Calculations on the $\mathrm{Ti_{Lu}}$ defect in cubic lutetium stannate in Fd$\bar{3}$m (site fraction 1/8) with r²SCAN yield a net spin moment of the cell of 1 μB and a largest spin moment on one atom of 0.774 μB.

Calculations on Cr substituting for Ni (site 1 of 2) in La4Ni3O8 in I4/mmm (1 in 6) with HSE yield a net spin moment of the cell of 8 μB.

With HSEsol, we obtain for neutral Vac_P (site 6 of 6) in InGaAl4P6 in P3m1 (calculated in a cell of 36 atoms) (remark: doubtful) a net spin moment of the cell of 1 μB.

With r²SCAN, we obtain for a neutral La vacancy in LaNbO4 in P21 (24-atom cell) a net spin moment of the cell of 3 μB and a largest spin moment on one atom of 0.749 μB.

Calculations on a neutral Zr vacancy in CuZrI6 in C2 (32-atom cell) with B1WC yield a net spin moment of the cell of 2 μB and a largest spin moment on one atom of 0.341 μB.

With r²SCAN, we obtain for the $\mathrm{Cu_{Ca}}$ defect (site 3 of 3) in calcium metasilicate-walstromite (site fraction 1/6) a net spin moment of the cell of 1 μB and a largest spin moment on one atom of 0.669 μB.

With r²SCAN, we obtain for the $\mathrm{Bi_{Ge}}$ defect in alpha-quartz germanium dioxide in P3$_{1}$21 (site fraction 1/9) a net spin moment of the cell of 1 μB and a largest spin moment on one atom of 0.262 μB.

Calculations on the $\mathrm{P_{O}}$ defect (site 2 of 3) in orthorhombic Ba$_{2}$Sc$_{2}$O$_{5}$ in Pbam (site fraction 1/20) with r²SCAN+D3(BJ)-ATM yield a net spin moment of the cell of 1 μB and a largest spin moment on one atom of 0.502 μB.

With PBEsol+D3, we obtain for the $\mathrm{La_{i}}$[0] defect in trigonal NaSrLaBr$_{6}$ in P3 (27-atom simulation cell) a net spin moment of the cell of 3 μB and a largest spin moment on one atom of 1.173 μB.

Calculations on the $\mathrm{W_{Ti}}$ defect (site 2 of 2) in orthorhombic Ti$_{3}$CrN$_{4}$ in Pmmm (site fraction 1/12) with HSE (remark: doubtful) yield a net spin moment of the cell of 10.04 μB.

With r²SCAN, we obtain for the $\mathrm{V_{Ge}}$[0] defect in a sheet of copper germanate (30-atom simulation cell) (remark: not the ground state) a net spin moment of the cell of 2 μB and a largest spin moment on one atom of 0.668 μB.

With WC, we obtain for the $\mathrm{Cu_{Zn}}$ defect (site 2 of 2) in monoclinic Zn$_{3}$Ta$_{2}$O$_{8}$ in C2/c (site fraction 1/6) a net spin moment of the cell of 1 μB and a largest spin moment on one atom of 0.580 μB.